Computed values

formula & space group & method & bandgap (r2SCAN, SOC not included) [eV] \\
\hline
La₃AlSe₆ & Cmc2₁ & r2SCAN & 2.20 \\
NH₄LaCl₄ & I4₁/a & r2SCAN & 4.11 \\